DFT results

Al<sub>2</sub>Ge<sub>2</sub>O<sub>7</sub> (C2/c, No. 15), antimony dopant on a germanium site, at the allowed chemical potentials that minimize its formation energy; r²SCAN with HSE06 band edges; formation energy in the +1 charge state with the Fermi level at the valence band maximum: -1.46 eV; formation energy in the 0 charge state with the Fermi level at the valence band maximum: 2.28 eV; formation energy in the -1 charge state with the Fermi level at the valence band maximum: 6.11 eV